Computed values

compound; system; functional; remark; Ē(Se p, CB) − E_VBM [eV]; bottom of the Se p level in the conduction band (above the valence band edge) [eV]; top of the Se p level in the conduction band above the valence band edge [eV]; filling of the Se p level in the conduction band [%]; share on Se of the Se p level in the conduction band [%]
4H-SiC (space group P6₃mc) in which Se replaces 2.78% of the Si atoms (1.3×10²¹ cm⁻³); charge-neutral periodic doping, quasicubic site bonded to 4 carbon atoms, cell fixed to the undoped r2SCAN lattice, dopant site symmetry 3m, no spin-orbit interaction; r2SCAN; "not checked against measurements; another form is close in energy, and other methods may prefer it"; 3.23; 2.83; 3.84; 0.0; 28